crystal	symmetry	system	functional	computed bandgap [eV]	experiment
InAl5P6	P3m1, trigonal	-	MGGAC	2.16	-
CaWSe2O2	I4_1, tetragonal	-	HSE06	1.26	-
Sr2PbS3	P-3m1, trigonal	-	HSE06	2.78	-
rock-salt NaBr	-	+2% [110] uniaxial strain, lateral dimensions fixed	LDA+SOC	3.59	unstrained NaBr (NaCl structure, Fm-3m): band gap = 7.5 eV (approximate value)